First-principles data

| formula | symmetry | functional | result |
|---|---|---|---|
| CsSb₂F₇ | C2/c, #15 | HSE06 | theoretical smallest direct gap 5.92 eV; theoretical Eg (with SOC) 5.70 eV; theoretical minimum vertical band gap in the presence of SOC 5.87 eV |
| ZnMn₃(P₂O₇)₂ | P2₁/c, #14 | HSE06 | theoretical smallest direct gap 4.51 eV |
| BaSi₄O₉ | P6̄c2, #188 | HSE06 | theoretical smallest direct gap 6.40 eV; theoretical Eg (with SOC) 6.19 eV |
| C₁₈H₁₈GeSn | P1̄, #2 | HSE06 | theoretical smallest direct gap 4.99 eV; theoretical Eg (with SOC) 4.94 eV; theoretical minimum vertical band gap in the presence of SOC 4.99 eV |
| CsK(BF₄)₂ | R3̄m, #166 | HSE06 | theoretical smallest direct gap 10.38 eV; theoretical Eg (with SOC) 10.38 eV |
| CrNb₂O₆ | P4₂/mnm, #136 | r2SCAN+U | theoretical smallest direct gap 0.25 eV |
| ScInMo2O8 | P-3m1 | HSE06 | theoretical smallest direct gap 3.75 eV; theoretical Eg (with SOC) 3.71 eV |
| Rb₂ScPuTe₄ | P2/m, #10 | HSE06 | theoretical smallest direct gap 1.70 eV |
| Ga₃Sn(BO₃)₄ | R32, #155 | r²SCAN | theoretical smallest direct gap 0.58 eV; theoretical Eg (with SOC) 0.25 eV |
| Mn₂AlCr₃Se₈ | R3̄m, #166 | HSE06 | theoretical smallest direct gap 1.91 eV |
| Ca3CdON2 | P4/mmm | r²SCAN | theoretical smallest direct gap 1.12 eV |
| FrRbHgF₄ | I4mm, #107 | HSE06 | theoretical smallest direct gap 5.11 eV; theoretical Eg (with SOC) 3.56 eV; theoretical minimum vertical band gap in the presence of SOC 4.92 eV |